Calculated properties

Within transition-state theory with Eckart tunneling on ωB97M-V//ωB97X-D3(BJ), the gas-phase insertion SiH(N(CH3)2)3 + SiCl2 → CH3N(CH3)Si(N(CH3)2)(SiHCl2)N(CH3)CH3 (remark: this method missed its lab check on rates; may be far slower at low pressure) is found to have a log10 of the reaction probability per collision (100 °C, high-pressure limit) of -11.2, a log10 of the reaction probability per collision (200 °C, high-pressure limit) of -10.1, a log10 of the reaction probability per collision (300 °C, high-pressure limit) of -9.4 and a log10 of the reaction probability per collision (400 °C, high-pressure limit) of -8.8.
the gas-phase formation of SiH3CH3 and AlH2(CH3) from SiH2(CH3)2 and AlH3 via ligand exchange was studied in transition-state theory with Eckart tunneling on ωB97M-V//ωB97X-D3(BJ) (remark: not checked against measurements), where its log10 of the reaction probability per collision (100 °C, high-pressure limit) equals -16.6, its log10 of the reaction probability per collision (200 °C, high-pressure limit) equals -14.0, its log10 of the reaction probability per collision (300 °C, high-pressure limit) equals -12.3 and its log10 of the reaction probability per collision (400 °C, high-pressure limit) equals -11.1.